Computed values

## the gas-phase dissociative ionization e⁻ + (CH2SiH3)2 → SiH3CHCH2SiH3⁺ + H + 2 e⁻, parent molecule: 1,4-disilabutane
B2GP-PLYP-D3(BJ)//ωB97X-D3(BJ) results
remark: not checked against measurements
thermochemical threshold energy at 0 K: 10.87 eV

## gas-phase dissociative electron attachment e⁻ + ZnH(OtBu) → ZnH⁻ + OtBu
ωB97M-V//ωB97X-D3(BJ) results
remark: not checked against measurements
thermochemical threshold energy at 0 K: 2.98 eV

## cubic Y<sub>2</sub>O<sub>3</sub>, substitutional chlorine on the oxygen site, charge state +1
DFT (r2SCAN) results
Bader charge of O (one atom 4.7 Å from the defect's centre): -1.45 e
Bader charge of O (one atom 4.9 Å from the defect's centre): -1.46 e

## Si(001)-(2×1) with SB steps having rebonded edges and H passivation away from the reaction site, reaction SiCl4(g) → SiCl3* + Cl* (dissociative adsorption) at the two atoms of the upper terrace's last dimer (bare Si and bare Si), cell cross-section 4.73 nm² parallel to the surface
transition-state theory on HSE06-D3(BJ)//r2SCAN+rVV10 with a ωB97M-V cluster correction results
remark: r2SCAN+rVV10 missed its lab check on barriers; a barrierless path may exist
log10 of the rate of crossing the barrier in s⁻¹ (from the gas at 1 Torr, per free site, 400 °C): 1.0
log10 of the rate of crossing the barrier in s⁻¹ (from the gas at 1 Torr, per free site, 600 °C): 1.2
log10 of the rate of crossing the barrier in s⁻¹ (from the gas at 1 Torr, per free site, 800 °C): 1.4
log10 of the rate of crossing the barrier in s⁻¹ (from the gas at 1 Torr, per free site, 1000 °C): 1.6
log10 of the rate constant of crossing the barrier in s⁻¹ (from the adsorbed state, 400 °C): 8.4
log10 of the rate constant of crossing the barrier in s⁻¹ (from the adsorbed state, 600 °C): 9.3

## reaction Mo(N(CH3)2)4* → Mo(N(CH3)2)3* + N(CH3)2* on Mo/N-terminated β-Mo2N(001)
harmonic transition-state theory on r2SCAN+rVV10//rev-vdW-DF2 results
remark: the same calculation in rev-vdW-DF2 missed its lab check on barriers; may include the slab's own magnetism
log10 of the forward rate constant in s⁻¹ (200 °C): 12.0
log10 of the forward rate constant in s⁻¹ (300 °C): 12.2
log10 of the forward rate constant in s⁻¹ (400 °C): 12.3

## t-HfO<sub>2</sub>, substitutional yttrium on the hafnium site, Δμ<sub>i</sub> = 0 for all elements, relative to the elemental phases
r2SCAN with HSE06 band edges results
remark: not checked against measurements
formation energy with Fermi level in mid gap: 0.29 eV
most stable charge with Fermi level in mid gap: -1 e

## 3C-SiC, pair made of substitutional nitrogen on the carbon site and a carbon-site vacancy, 3C polytype, charge 0, spin 1/2, about Cs symmetry, nucleus: Si with 2 C at 2.01 to 2.02 Å and 3 Si at 2.37 to 2.64 Å, 2.63 Å from the atom with the most spin
DD-PBE0 on HSE06 geometries results
remark: the isotropic part lacks core polarization
isotropic ²⁹Si hyperfine coupling a: 77.6 MHz
axial ²⁹Si hyperfine coupling b (A∥ = a + 2b): -7.52 MHz

## amorphous-phase MgAl<sub>2</sub>O<sub>4</sub>, reaction Mg-O + H2O → Mg-OH + H-O of one molecule with one Mg-O bond, at a representative 2.08 Å Mg–O bond, with the attacked Mg coordinated by 5 O, and the leaving O by 1 Al and 3 Mg at 89°, 109° and 128° to that bond
transition-state theory on r2SCAN+rVV10 results
remark: not checked against measurements; a learned potential made the glass; other bonds change too; may be several orders of magnitude too high; the search is unsure in glasses with a metal; no tunnelling or back reaction
log10 of the rate per bond in s⁻¹ (in equilibrium with the gas at 1 bar, 25 °C): -15.4

## organosilicate glass (SiCOH) with CH2 as a quarter of its bridges (modelled as Si32C16O48H32), reaction Si-C + HCl → Si-Cl + H-C of one molecule with one Si-C bond, at one 1.9 Å bond picked for a low product, with the attacked Si bonded to 1 O and 3 C, and the leaving C to 2 H and 2 Si at angles of 108°, 109° and 117° to the bond
transition-state theory on r2SCAN+rVV10 results
remark: not checked against measurements; the glass is a bond-switching model; may be several orders of magnitude too high; no tunnelling or back reaction
log10 of the rate constant in s⁻¹ (once the molecule is beside the bond, 25 °C): -24.5
log10 of the rate per bond in s⁻¹ (in equilibrium with the gas at 1 bar, 25 °C): -28.7

## aqueous half-reaction [CuF(H2O)5]⁺ + e⁻ ⇌ [CuF(H2O)2] + 3 H2O
ωB97M-V/SMD//B3LYP-D4 with no outer waters and a literature proton hydration energy results
remark: this method missed its lab check; the method's mean absolute error on like measurements is 0.49 V
standard reduction potential vs SHE: 0.50 V

## amorphous Ga2O3, O atom (bonded to 3 Ga; 3.95 Å from the defect) at interstitial H (charge -1; as H on metal; nearest metals Ga at 1.6 Å, Ga at 2.5 Å, Ga at 2.6 Å, Ga at 2.8 Å and Ga at 3.7 Å)
LAK on r2SCAN geometries results
remark: such values missed their lab check; a learned potential made the glass; usually not the lowest form at this charge; includes a lasting rearrangement of the glass
quadrupole coupling C_Q of ¹⁷O: 5.87 MHz

## W [Im-3m], vacancy-mediated titanium diffusion, substituting for W, as a complex with a vacant W site
RPBE on r2SCAN geometries results
remark: the same calculation in r2SCAN missed its lab check on differences between solutes
activation energy of diffusion with equilibrium vacancies: 5.03 eV
activation energy of diffusion at a fixed vacancy concentration: 1.79 eV

## planar-constrained hexagonal h-AlN with 8.33% of the cations replaced by Zn and 8.33% by Zr, fully relaxed, single Al<sub>40</sub>Zn<sub>4</sub>Zr<sub>4</sub>N<sub>48</sub> SQS
DFT (r2SCAN) results
remark: not checked against measurements
energy relative to the wurtzite phase: 199.1 meV per formula unit

## bixbyite In<sub>2</sub>O<sub>3</sub> [Ia-3], substitutional sodium on the indium site, charge -1, spin 1/2, on the In site with 6 O at a mean 2.18 Å, about C1 symmetry, nucleus: Na with 6 O at 2.29 to 2.48 Å, part of the defect, 2.48 Å from the atom with the most spin
r2SCAN on HSE06 geometries results
remark: this charge is never the stable one
quadrupole coupling eQVzz/h of ²³Na: 2.89 MHz
net spin on the atom (in its Voronoi cell): 0.000 electrons

## a-InGaO (In:Ga = 3:1), O atom (neighbours In at 2.11 Å (which has 6 O), In at 2.17 Å (6 O), In at 2.17 Å (6 O)), quenched sample no. 4, free of defects
LAK ΔSCF on r2SCAN geometries results
remark: not checked against measurements; a learned potential made the glass
core-level O 1s binding-energy shift (relative to its element's mean in the defect-free film): -0.46 eV

## polar orthorhombic (Pca21) Hf<sub>0.5</sub>Zr<sub>0.5</sub>O<sub>2</sub> with Yb on 12.5% of the cation sites and compensating vacancies on 3.12% of the O sites, at zero stress, single quasirandom Hf<sub>14</sub>Zr<sub>14</sub>Yb<sub>4</sub>O<sub>62</sub> supercell without domain walls, tensor axes: 1 long axis, 3 along P (P = 0 in fluorite)
DFT-PBEsol results
remark: not checked against measurements
piezoelectric constant d31: 3.3 pm/V
piezoelectric constant d32: -3.6 pm/V
piezoelectric constant d15: 4.4 pm/V
piezoelectric constant d24: 11.7 pm/V